| Formula | Space group | System | Method | Remark | Result |
|---|---|---|---|---|---|
| cubic Co2MnSi (111) deposited on cubic CdF2 (111) | - | - | r2SCAN+rVV10 | this method failed a lab check: work of separation | work of separation 1.47 J/m² |
| cubic TaN (100)/cubic HfO2 (111) | - | - | r2SCAN+rVV10 with HSE06 band edges | this method failed a lab check: a barrier's change between two metals on one substrate | n-SBH 1.43 eV; p-SBH 4.01 eV |
| cubic LiBr (100) deposited on tetragonal ZnAl2Se4 (100) | - | - | r2SCAN+rVV10 | - | work of separation 0.167 J/m²; shortest interatomic distance across the interface 2.84 Å; interface dipole potential 0.287 eV |
| tetragonal BaHCl (001) deposited on tetragonal Ag2BaGeS4 (001) | - | - | r2SCAN+rVV10 | - | work of separation 0.275 J/m²; shortest interatomic distance across the interface 3.07 Å; interface dipole potential 0.0771 eV |
| monoclinic indium orthovanadate | C2/m, No. 12 | - | HSE06 hybrid DFT | - | theoretical bandgap energy 4.5 eV |
| PbY2TiTa2O12 | P-1, No. 2 | - | r2SCAN meta-GGA | - | ΔHf -3.1 eV atom⁻¹ |
| tetragonal CrO2 (110) deposited on cubic Al (110), lattice match 3 | - | - | r2SCAN+rVV10 | - | work of separation 2.78 J/m²; shortest interatomic distance across the interface 1.72 Å; contact potential difference Φ(CrO2) − Φ(Al) 1.86 eV |
| P42/mnm MgF2(100) on P42/nmc HfO2(100), fit 2 | - | - | r2SCAN+rVV10 with HSE06 band edges | - | valence band offset ΔEv (positive if lower in HfO2) -3.11 eV; conduction band offset ΔEc (positive if lower in HfO2) 0.213 eV |
| MgVO2 | R-3m, No. 166 | - | HSE06 hybrid DFT | - | theoretical bandgap energy 3.2 eV |
| cubic NaBr (100) deposited on cubic KI (110) | - | - | r2SCAN+rVV10 | - | work of separation 0.227 J/m²; shortest interatomic distance across the interface 3.15 Å; interface dipole potential 0.228 eV |
| Ta6CoB2 (11-20) | P-62m, No. 189 | no spin | r2SCAN meta-GGA | - | specific surface energy 3.0 J/m² |
| cubic Co2FeAl (110)/cubic K2Te (110) | - | - | r2SCAN+rVV10 with HSE06 band edges | this method failed a lab check: a barrier's change between two metals on one substrate | n-SBH 0.494 eV; p-SBH 2.29 eV |